{"compound": "reaction HCl* → Cl* + H* on Al-terminated θ-CuAl2(001) precovered with 5.5 Cl per nm²", "system": "lateral cell area: 1.46 nm²", "method": "harmonic transition-state theory on rev-vdW-DF2", "remark": "this method missed its lab check on clean surfaces' barriers; an adsorbed state may be short-lived", "log10 of the forward rate constant in s⁻¹ (200 °C)": 8.7, "log10 of the forward rate constant in s⁻¹ (300 °C)": 9.3, "log10 of the forward rate constant in s⁻¹ (400 °C)": 9.6}
{"compound": "C at the coincidence interface of Mo(110) with Si-terminated 3C-SiC(111)", "system": "one solute atom per 0.84 nm², matched at 6:5 surface cells, rotated by 19.5°, SiC strained by 2.3% and 0.2%", "method": "DFT-r2SCAN", "remark": "not checked against measurements; an idealized interface, with no sites tried inside the SiC", "free-surface segregation energy from an interstitial site in bulk Mo (negative if bound) (solute on the Mo fracture surface) [eV]": -1.79}
{"compound": "AlN(01-12) slab", "space_group": "#186", "system": "wurtzite structure, 18.3 Å slab, relaxed in the 1×1 cell, a corrugated cut whose sides interlock by 0.61 Å, with N outermost on both sides, on one of the slab's two faces, for the outermost N atom", "method": "DFT-r2SCAN", "remark": "may depend on the slab's thickness", "shortest N-Al distance (the lower of its 2 distinct values) [Å]": 1.767, "shortest N-Al distance (the higher of its 2 distinct values) [Å]": 1.86, "atomic magnetic moment (the lower of its 2 distinct values) [μB]": 0.02, "atomic magnetic moment (the higher of its 2 distinct values) [μB]": 0.57}
{"compound": "the reaction SiF* → F* + Si* on Ni/Si-terminated NiSi(010) (axes b < a < c)", "method": "optB88-vdW//rev-vdW-DF2", "remark": "not checked against measurements", "reaction energy (each species adsorbed separately) [eV]": 0.05}
{"compound": "reactant complex of the gas-phase oxidative addition Rh(hfac)(CO) + NH3 → RhH(hfac)(NH2)(CO)", "system": "singlet; hfac: hexafluoroacetylacetonate", "method": "PBE0-D3(BJ)//ωB97X-D3(BJ)", "remark": "not checked against measurements", "enthalpy at 298 K relative to the separated reactants [kJ/mol]": -179.1}
{"compound": "amorphous TiO2 with 4.1 OH per nm²", "system": "inhibitor layer of acetic acid (bound by AcOH + OH* → C2H3O2* + H2O), 1.46 nm² cell", "method": "optB88-vdW//r2SCAN+rVV10", "remark": "r2SCAN+rVV10 missed its lab check on layers' densities and losses; one patch of a glass that a learned potential made", "saturation coverage (until sites run out or further molecules gain over 1.0 eV less than the first) [molecules per nm²]": 4.1}
{"compound": "bixbyite In2O3", "space_group": "#206", "system": "O vacancy paired with a Mg atom occupying an In lattice site, charge +2, spin 1/2, on the In site with 6 O at a mean 2.19 Å, about C1 symmetry, nucleus: In with 6 O at 2.17 to 2.19 Å, 3.68 Å from the atom with the most spin", "method": "DFT-HSE06", "quadrupole coupling eQVzz/h of ¹¹⁵In [MHz]": 150, "field-gradient asymmetry η": 0.05, "net spin on the atom (in its Voronoi cell) [electrons]": -0.003, "net s spin on the atom (in its PAW sphere) [electrons]": -0.002, "net p spin on the atom (in its PAW sphere) [electrons]": -0.002}
{"compound": "the reaction AlH(CH3)2Cl* + ScCl2* → Al(CH3)2Cl* + ScHCl2* on Al/Sc-terminated Al3Sc(111)", "method": "harmonic transition-state theory on rev-vdW-DF2", "remark": "this method missed its lab check on barriers; the barrier may be too low, as DFT didn't follow the whole path; a lower minimum lies just before the saddle", "log10 of the forward rate constant in s⁻¹ (200 °C, per site at unit coverages)": 13.0, "log10 of the forward rate constant in s⁻¹ (300 °C, per site at unit coverages)": 13.1, "log10 of the forward rate constant in s⁻¹ (400 °C, per site at unit coverages)": 13.1}